formula	space group	theory	remark	highest phonon frequency [cm-1]
Ba4CaCu3O9	Pm-3n	r²SCAN	may be too low, without LO-TO splitting	767